Calculated properties

(10-10) α-quartz SiO2 bearing 7.6 vicinal OH groups per nm², etch step (*O)3SiF + HCl(g) → (*O)2SiClF + *OH (HCl breaking the Si-O back bond), periodic slab with a lateral area of 1.31 nm²
functional: HSE06-D3(BJ)//r2SCAN+rVV10
remark: not checked against measurements
initial-state adsorption energy Ead (negative for binding): -0.51 eV
E_rxn (product minus isolated reactants): 0.21 eV